DFT results

## an O vacancy near the interface of monoclinic ZrO2(001) on amorphous SiO2, 1.5 Å into the monoclinic ZrO2 from interface 1, at a site bonded to 3 Zr
HSE06 results
remark: one site in one model; includes a wider rearrangement of the stack; this method missed its lab check; includes rebonding
ε_opt(+2→+1) above the m-ZrO2 VBM: 5.10 eV
reorganization energy in the final charge state, q = +2 → +1: 1.58 eV
ε_opt(+1→+2) above the m-ZrO2 VBM: 2.17 eV
reorganization energy in the final charge state, q = +1 → +2: 1.35 eV
total mass-weighted displacement, +2/+1: 18.3 amu^½ Å